First-principles data

Task: estimate the r2SCAN result for Mn3Pt4Ni [Cmmm] (+3.6% uniaxial strain along [100], other dimensions held).
Answer: total magnetic moment per atom 0.00 μB per atom